{"formula": "short-circuited CoAl/PbTiO3/CoAl (001) heterostructure with Co-terminated CoAl and with PbTiO3 in the tetragonal P4mm phase", "case": "17 cation planes thick, ending in PbO, CsCl-type CoAl strained to fit the film, abrupt single-domain model, planes counted from the interface that the polarization points away from", "xc": "r2SCAN+rVV10", "remark": "not checked against measurements", "average cation charge from Bader analysis in cation layer 1 [e]": 1.35, "average cation charge from Bader analysis in cation layer 2 [e]": 2.30, "average cation charge from Bader analysis in cation layer 3 [e]": 1.43, "average cation charge from Bader analysis in cation layer 4 [e]": 2.30, "average cation charge from Bader analysis in cation layer 5 [e]": 1.43, "average cation charge from Bader analysis in cation layer 6 [e]": 2.30}
{"formula": "Hf1 O4 Zr1", "sg": "Pc, No. 7", "case": "Si_{Hf} center, polar orthorhombic phase, Hf and Zr in alternate (001) planes, charge +1, spin 1/2, about C1 symmetry, nucleus: Si with 4 O at 1.62 to 1.70 Å and 1 Zr at 2.94 Å, part of the defect, 3.3 Å from the atom with the most spin", "xc": "DD-PBE0 on HSE06 geometries", "net unpaired spin inside the atomic Voronoi polyhedron [electrons]": -0.001}
{"formula": "a-In–Ga–Zn–O with cation ratio In:Ga:Zn = 2:1:1", "case": "O atom (neighbours Ga at 1.87 Å (which has 5 O), In at 2.09 Å (4 O), In at 2.19 Å (5 O); 1.52 Å from the defect) at an O vacancy (charge +2; the missing O was bonded to 2 In, 1 Ga and 1 Zn; nearest metals In at 2.1 Å, Zn at 2.4 Å, Ga at 2.4 Å, In at 2.7 Å and In at 3.5 Å)", "xc": "LAK on r2SCAN geometries", "remark": "such values missed their lab check; a learned potential made the glass; the structure isn't a minimum in HSE06", "C_Q(¹⁷O) [MHz]": 4.62, "quadrupolar asymmetry": 0.55}
{"formula": "fluorine-terminated silicon (110) with one Si-F bond per top-layer atom", "case": "etch step (*Si)(*SiF)2SiF + HF(g) → (*Si)(*SiF)SiF2 + *SiHF (HF breaking the Si-Si chain bond), 1.25 nm² cell", "xc": "HSE06-D3(BJ)//r2SCAN+rVV10 with a CCSD(T) cluster correction", "remark": "not checked against measurements", "E_ads of the reactant (negative if bound) [eV]": -0.18, "relative energy of the product (separated reactants = 0) [eV]": -0.24}
{"formula": "molybdenite (MoS2)", "sg": "P63/mmc, No. 194", "case": "(C_{S} + v_{S}) complex, 2H polytype, at the measured lattice, charge -2, C3v symmetry, local vibrational mode: the highest of 2, 2-fold degenerate", "xc": "GGA-PBEsol", "harmonic wavenumber ν̃ [cm^-1]": 702}
{"formula": "a regular Si-O bond near the interface of nitrided SiO2 on 4H-SiC(11-20)", "case": "0.7 Å into the amorphous SiO2 from interface 1, total charge 0, reaction: Si-O + HF → Si-F + H-O", "xc": "HISS", "remark": "one path at one site in one model; an end point may not be fully relaxed; not checked against measurements", "energy of the initial state with respect to the neutral site plus free HF [eV]": 0.13, "relative energy of the transition state (zero: separated neutral site and HF gas molecule) [eV]": 1.31}
{"formula": "a-Si:H with C_H = 10 at.% (simulation cell: H12Si108)", "case": "reaction Si-Si + H2 → Si-H + H-Si of one molecule with one Si-Si bond, at one 2.43 Å bond picked for a low product, with the attacked Si bonded to 4 Si, and the leaving Si to 4 Si at angles of 62°, 91° and 119° to the bond", "xc": "rev-vdW-DF2 on r2SCAN+rVV10 geometries", "remark": "barely checked against measurements; a learned potential made the glass; some cells of the glass have a lower form; probably about 0.2 eV too low, to judge by coupled cluster on molecules; the highest of 2 saddles; a higher saddle may lie on the way", "reaction barrier measured from the free molecule and the empty glass [eV]": 1.28}
{"formula": "C2H4(ads) → 2 CH2(ads) on NiSi2(111) with Si termination", "xc": "optB88-vdW//rev-vdW-DF2", "remark": "not checked against measurements", "reaction energy with each species adsorbed separately [eV]": 0.93}
{"formula": "Ru(chd)(CO)3 adsorbed on Al-terminated RuAl(100) precovered with 14.9 Al per nm²", "case": "1.61 nm² cell, chd: 1,3-cyclohexadiene", "xc": "rev-vdW-DF2", "remark": "this method missed its lab check on clean surfaces; the surface itself rearranges; the layer is metastable; it binds differently on the clean surface", "E_ads − E_ads(clean surface), positive if weaker [eV]": 0.21}
{"formula": "tetragonal (P42/nmc) ZrO2 with Ge on 12.5% of the cation sites, with the dopants filling adjacent cation planes in turn, normal to the polar phase's a axis", "case": "stress-free, Zr28Ge4O64 cell", "xc": "DFT-LDA", "remark": "the same calculation in r2SCAN+rVV10 missed its lab check; the tetragonal cell is distorted, and is tetragonal only on average", "⟨ε^S⟩, static relative permittivity": 32.9, "lowest principal static dielectric constant at constant strain": 20.9, "ε2^S (static, ε1^S ≤ ε2^S ≤ ε3^S, principal values)": 38.7, "largest principal low-frequency dielectric constant, clamped (fixed strain)": 39.0}
{"formula": "bare Ir(111)", "case": "O atom (in C6H5CoO; bonded to C) of the adsorbed product of the step CoCp(CO)2 → Co(C5H5)(CO)* + CO*, coverage 0.98 per nm²", "xc": "r2SCAN on r2SCAN+rVV10 geometries", "remark": "the product may have lower forms", "Bader atomic charge q(O) in the electronic ground state [e]": -1.15, "q_Bader(O) with the core hole (hole charge included) [e]": -0.74, "Bader electron gain ΔN of the adsorbate in response to core ionization (overestimates the transferred charge)": 0.88}
{"formula": "dissociation of adsorbed AlH3Cl into adsorbed AlH2Cl and H on Mo(110)", "xc": "rev-vdW-DF2", "remark": "the program warned about an electronic state; the barrier may be too low, as DFT didn't follow the whole path", "aluminum-hydrogen distance in the activated complex (bond being broken) [Å]": 2.50, "magnitude of the imaginary vibrational wavenumber at the saddle point, slab kept rigid [cm^-1]": 411, "q_ads(TS), net Bader charge [e]": -0.83, "change in forward activation energy on including zero-point energy [eV]": 0.00}
{"formula": "low-density amorphous InGaZnO4 (4.75 g/cm³)", "case": "O atom (bonded to 3 In and 1 Zn; 2.71 Å from the defect) at an O vacancy (charge 0; the missing O was bonded to 3 In; nearest metals In at 1.8 Å, In at 1.9 Å, In at 2.3 Å, Ga at 3.2 Å and Zn at 3.6 Å)", "xc": "r²SCAN", "remark": "not checked against measurements; a learned potential made the glass; with the core hole its sign may differ", "initial-state O 1s core-level binding energy shift relative to the O average in the defect-free film [eV]": 0.66, "initial-state oxygen 1s core-electron binding energy minus that of the same atom without the defect [eV]": 0.09}
{"formula": "(101) surface of α-cristobalite SiO2 with 4.9 Q³ silanols/nm²", "case": "band of the O-H stretch of weakly hydrogen-bonded OH bonded to Si (2 modes per cell) at the reacting site after the step O-H* + Si(nPr)Cl3 → O-Si(nPr)Cl2* + HCl, 1.6 nm² cell", "xc": "r2SCAN+rVV10", "remark": "the product may have lower forms", "⟨d⟩ of the stretching bonds [Å]": 0.964, "longitudinal Cartesian force constant between the bonded atoms [eV/Å²]": 48.1, "hydrogen-to-chlorine distance in the hydrogen bond [Å]": 2.45}
{"formula": "aqueous half-reaction [AsO3(OH)]²⁻ + 2 H⁺ + 2 e⁻ ⇌ [AsO2(OH)]²⁻ + H2O", "xc": "r2SCAN-D4/SMD//B3LYP-D4 with no outer waters", "remark": "the same calculation in ωB97M-V/SMD missed its lab check; the method's mean absolute error on like measurements is 0.26 V", "E° vs SHE [V]": -0.02}
{"formula": "substrate-free cubic CeO2 film (Fm-3m fluorite phase, (100) orientation, 8 cation layers)", "case": "bare", "xc": "one-shot HSE06 on r2SCAN+rVV10 orbitals and geometries", "remark": "not checked against measurements; one-shot gaps come out too wide in this compound; the k-mesh can miss a band edge", "χ (bulk CBM, two-surface average) [eV]": 3.67}
{"formula": "surface reaction SiCl* + H* → HCl* + Si* on the Cu(111) surface", "xc": "RPBE//rev-vdW-DF2", "remark": "not checked against measurements", "reaction energy with each species adsorbed separately [eV]": 1.36}
{"formula": "single Au adatom on a WSe2 monolayer", "xc": "r2SCAN+rVV10", "nearest-neighbor Se distance at the saddle point of the minimum-barrier hop [Å]": 2.47, "Δz from the clean surface's topmost atom, at the saddle point of the hop with the lowest activation energy [Å]": 2.37, "Bader charge at the saddle point of the lowest-barrier hop [e]": -0.16, "absolute Hirshfeld spin moment of the adatom at the saddle point of the easiest hop [μ_B]": 0.66}
{"formula": "reaction Ru(tmm)(CO)3* → Ru(tmm)(CO)2* + CO* on Ru(0001) precovered with 5.0 O per nm²", "case": "1.59 nm² cell, tmm: trimethylenemethane", "xc": "harmonic transition-state theory on optB88-vdW//rev-vdW-DF2", "remark": "the same calculation in rev-vdW-DF2 missed its lab check on clean surfaces' barriers; may be too fast, as any rise to the separated fragments isn't counted", "log10(kf/s⁻¹) at 200 °C": 11.8, "log10(kf/s⁻¹) at 300 °C": 12.0, "log10(kf/s⁻¹) at 400 °C": 12.2, "log10 γ (reaction probability per gas-phase collision with the surface, no blocking by the layer, 300 °C)": 0.0}
{"formula": "the gas-phase dissociative ionization e⁻ + RhF(OH) → Rh(OH)⁺ + F + 2 e⁻", "xc": "ωB97M-V//ωB97X-D3(BJ)", "remark": "not checked against measurements; a ground state's spin is unsure", "thermochemical threshold Eth(0 K) [eV]": 12.73}
{"formula": "adsorbed layer of C6H6 on Si-terminated C54-TiSi2(111)", "case": "1.36 nm² cell", "xc": "optB88-vdW//rev-vdW-DF2", "remark": "not checked against measurements; the surface itself rearranges; a forced packing, past saturation", "mean adsorption energy (per adsorbate, negative for favorable adsorption) at a surface density of 4.4 nm⁻² [eV]": 1.07}
{"formula": "C2H5* → C2H4* + H* on Al-terminated θ-CuAl2(001) with 10.9 O/nm² preadsorbed", "case": "1.46 nm² cell", "xc": "r2SCAN+rVV10//rev-vdW-DF2", "remark": "the same calculation in rev-vdW-DF2 missed its lab check on clean surfaces' barriers; the layer has a lower arrangement that the search missed; the surface itself rearranges; may include a further rebuilding of the surface", "transition-state destabilisation relative to the clean surface, both energies referenced to the gas (positive = less stable) [eV]": -0.58}
{"formula": "amorphous Si3N4 slab terminated by F (4.3 per nm²) and NH (4.3 per nm²)", "case": "reaction N-H* + HfCp(NMe2)3 → N-Hf(C5H5)(NMe2)2* + HNMe2 (HfCp(NMe2)3 = (cyclopentadienyl)tris(dimethylamido)hafnium), 1.16 nm² cell", "xc": "HSE06-D3(BJ)//r2SCAN+rVV10", "remark": "not checked against measurements; its edge-sharing tetrahedra may be unusually reactive; one patch of a glass that a learned potential made; other bonds change too; the slab has a lower form", "ΔEr for forming the adsorbed products from the non-interacting reactants [eV]": -1.69, "reaction energy between isolated reactants and isolated products [eV]": -0.87, "energy of desorption of the volatile product [eV]": 0.82}
{"formula": "alpha-Ga2O3", "sg": "R-3c, No. 167", "case": "Sb_{Ga} center, neutral, 1e20 defects/cm³, averaged over directions", "xc": "PBEsol (partly with r2SCAN force constants) + T-matrix and Boltzmann transport", "remark": "the same calculation in r2SCAN missed its lab check", "LTC at 300 K with the defect modelled solely by its mass difference ΔM [W/(m·K)]": 14.6, "κL (300 K, defect IFC perturbation only) [W/(m·K)]": 13.7}